Computed values

| Crystal | Space group | Case | Theory | Remark | Result |
|---|---|---|---|---|---|
| PtPdSi2 | Pmc21 | - | DFT-LDA | doubtful: it includes the strain energy of another functional's geometry | energy relative to the P21/m order 11.21 meV/atom |
| cubic perovskite CsPbF₃ | - | - | GW (G0W0 from PBE) | - | computed band gap 4.66 eV |
| L11 PtCu | R-3m | - | CHGNet 0.3.0 (machine-learned potential) | - | volume 14.0 Å³/atom |
| GeSi₃ | P2/m | uniaxial strain ∥ [100]: -1% | HSE06@PBE | - | computed smallest direct gap 0.909 eV |